## Si-N cleavage reaction in the SiN_x wet etch by aqueous H3PO4 (model cluster Si(NH2)(OH)2-NH2), 3 further explicit waters, etchant at 1 mol/L, associative path
ωB97M-V/SMD//B3LYP-D4 results
remark: this method missed its lab check
ΔG of the second intermediate vs. separated reactants (adduct, 25 °C): -17.0 kJ mol⁻¹
Gibbs energy ΔG at 25 °C of the third intermediate (an adduct) referenced to infinitely separated reactants: -65.6 kJ mol⁻¹